Simulation summary

compound	system	method	mag. moment on the GeH (atomic spheres, 123.99 fs) [Bohr magnetons]	mag. moment on the GeH (atomic spheres, 164.19 fs) [Bohr magnetons]
H-passivated Ge(110) (one H per top-layer Ge)	recoil ejection of GeH from the surface, kick along the outward normal to the group GeH as a whole, which has 3 Ge-Ge bonds to the surface and whose Ge lies 1.26 Å below the highest atom, 1.36 nm² cell at 0 K, one trajectory after a recoil of 8.827 eV	r2SCAN molecular dynamics	0.41	0.33